adsorbed Ni monomer at a type-B step (triangular microfacet) on Pt(111); PBEsol; distance to the nearest Pt atom (at the step's foot) 2.38 Å; Bader charge (at the step's foot) 0.35 e; magnitude of its Hirshfeld spin moment (at the step's foot) 0.62 μB